DFT results

When the (001) facet of Sr2Ga2O5 (strontium gallium oxide) in #61 is calculated with r²SCAN, the γ_surf is 1.15 J/m2.
When GeNTi3 in #63 is calculated with PBEsol, the phonon-limited resistivity along the most conductive direction at 300 K is 13.36 micro-ohm cm, the ratio of the largest to the smallest principal resistivity is 4.14, the resistivity due to phonon scattering at 77 K, calculated with Ziman's formula is 2.20 micro-ohm cm, the relative temperature coefficient of the electron-phonon resistivity, d(ln ρ)/dT, at 300 K is 0.416 % per K, the Drude relaxation time at 300 K is 18.1 fs and the DFT-PBEsol intraband plasma frequency is 3.25 eV.
When LiF (lithium fluoride) is calculated with r²SCAN, the net magnetization is 0.00 μB/atom.
When Br2Ca2FH in #137 is calculated with HSE06, the theoretical minimum vertical gap between the valence and conduction bands is 5.48 eV and the theoretical fundamental gap including spin–orbit effects is 5.43 eV.